DFT results

At the DD-PBE0 on HSE06 geometries level, sulfur at a substitutional site complexed with interstitial chlorine (S<sub>Si</sub>–Cl<sub>i</sub>) in silicon (charge 0, spin 1/2, about Cs symmetry, nucleus: Si with 1 Cl at 2.09 Å and 3 Si at 2.32 to 2.34 Å, 4.77 Å from the atom with the most spin) (remark: the isotropic part lacks core polarization) shows a ²⁹Si isotropic hyperfine coupling constant of -12.2 MHz and a ²⁹Si anisotropic HFCC A<sub>aniso</sub> (A∥ = A<sub>iso</sub> + 2A_aniso) of -6.45 MHz.